Simulation summary

According to DFT-PBEsol, the (001) surface of rock-salt HfN [Fm-3m] (9.0 Å film) has a mean distance to the closest neighbouring atom of 2.172 Å, a slab thickness d between the centres of the outermost atoms of 6.819 Å and a min. internuclear distance of 2.096 Å.

According to DFT (LDA), the (112̄0) face of GaAl₂P₃ [P3m1] (slab thickness = 9.6 Å) has a mean distance to the closest neighbouring atom of 2.322 Å, a slab thickness d between the centres of the outermost atoms of 8.049 Å and a min. internuclear distance of 2.293 Å.

According to DFT (r2SCAN), SnSi₄Ge₂C₃ [Cm] (remark: doubtful: it includes the strain energy of another functional's geometry) has an excess enthalpy over a mechanical mixture of Cm SnSi₄Ge₅ and Cm SnSi₄C₅ of 276.7 meV per atom.

At the DFT-PBEsol level, LaZn₂Pt₃ [Cmmm] shows a mean atomic volume of 18 Å^3/atom.